Formula & System & Method & Remark & Result \\
\hline
the reaction Ru(C2H5)Cp(CO)2* → Ru(C2H5)(CO)2* + (Cp)* on Ru(10-15) precovered with 4.1 C2H5 per nm² & 1.69 nm² cell & harmonic transition-state theory on rev-vdW-DF2 & this method missed its lab check on clean surfaces' barriers; the barrier may be far too high, as the path may not begin at the reactant's lowest pose; the saddle has no imaginary mode on a rigid slab; any barrier to entering the layer is left out; DFT didn't follow the whole path; may be too fast, as any rise to the separated fragments isn't counted & log10 of the reactive uptake coefficient at 300 °C, excluding site blocking by the layer 0.0 \\
surface reaction CH$_{3}$CH(CH$_{3}$)OH(ads) → CH$_{3}$CH(CH$_{3}$)O(ads) + H(ads) on Rh(111) precovered with 1.9 ethylcyclopentadienyl groups per nm² & slab area 1.57 × 10⁻¹⁴ cm² per cell & harmonic transition-state theory on rev-vdW-DF2 & this method missed its lab check on clean surfaces' barriers; any barrier to entering the layer is left out; may be too fast, as any rise to the separated fragments isn't counted & log10 of the reactive uptake coefficient at 300 °C, excluding site blocking by the layer -2.2 \\
MoOCl$_{4}$* → MoCl$_{4}$* + O* on Mo(321) precovered with 10.8 NH/nm² & slab area 1.11 × 10⁻¹⁴ cm² per cell & harmonic transition-state theory on optB88-vdW//rev-vdW-DF2 & the same calculation in rev-vdW-DF2 missed its lab check on clean surfaces' barriers; the layer rearranges into a higher form than its reference, and a lower one may exist; only an estimate, as no saddle converged; may be too fast, as any rise to the separated fragments isn't counted & log10 of the reactive uptake coefficient at 300 °C, excluding site blocking by the layer 0.0 \\
reaction Ni(tmeda)Cl2* → NiCl2* + tmeda* on Ni/Si-terminated NiSi(111) precovered with 2.6 Si per nm² & 1.54 nm² cell, tmeda: tetramethylethylenediamine & harmonic transition-state theory on RPBE//rev-vdW-DF2 & the saddle has no imaginary mode on a rigid slab; the surface itself rearranges; DFT didn't follow the whole path; may be too fast, as any rise to the separated fragments isn't counted; may be bound too weakly, as this method favours another spin; further bonds break past the saddle & log10 of the probability of reaction per surface impingement from the gas at 300 °C -8.6 \\
step Ir(acac)3* → Ir(CH$_{3}$C(O)CC(CH$_{3}$)O)(acac)2* + H* on the (211) face of iridium precovered by 4.4 Al atoms per nm² & 1.82 nm² cell, acac: acetylacetonate & harmonic transition-state theory on RPBE//rev-vdW-DF2 & may be too fast, as any rise to the separated fragments isn't counted & log10 of the probability of reaction per surface impingement from the gas at 300 °C -17.7 \\